Computed values

PBEsol run on orthorhombic B4 Be5 V2 (Fmmm) finished: net moment = 0.0 μB per atom
r2SCAN+rVV10 run on orthorhombic Cs1 Pr1 S3 Zn1 (Cmcm) (remark: 4f moments left out) finished: net moment = 0.0 μB per atom
r2SCAN+rVV10 run on Pb2Bi7Se (R3m) finished: net moment = 0.0 μB per atom
r²SCAN run on rhombohedral Li1 Mg1 Sc1 Se2 Te1 (R3m) finished: net moment = 0.0 μB per atom
r²SCAN run on monoclinic Al1 O4 Ta1 (C2/m) finished: net moment = 0.0 μB per atom
r²SCAN run on rock-salt BaO (Fm-3m) finished: net moment = 0.0 μB per atom
r2SCAN+rVV10 run on hexagonal K1 Nd1 O2 (P6₃/mmc) (remark: 4f moments left out) finished: net moment = 0.0 μB per atom
r2SCAN+U run on rhombohedral Fe1 Li1 O6 Ti2 (R3) finished: net moment = 0.0 μB per atom
r²SCAN run on tetragonal Mg1 O4 Pt2 (I4₁/a) finished: net moment = 0.0 μB per atom
r²SCAN run on hexagonal As1 Li1 Pd1 (P6₃/mmc) finished: net moment = 0.0 μB per atom
r²SCAN run on rhombohedral Al3 Si2 (R3̄m) finished: net moment = 0.0 μB per atom
r²SCAN run on monoclinic Ag2 Cd1 Se4 Sn1 (P2/m) finished: net moment = 0.0 μB per atom
r²SCAN run on tetragonal Re1 Si4 Ta1 (P4/mmm) finished: net moment = 0.0 μB per atom
r²SCAN run on tetragonal H4 N1 O3 W1 (P4̄m2) finished: net moment = 0.0 μB per atom
r²SCAN run on hexagonal Be1 In6 Te4 (P6₃mc) finished: net moment = 0.0 μB per atom
r²SCAN run on tetragonal Ag4 Mn1 (I4/m) finished: net moment = 0.9 μB per atom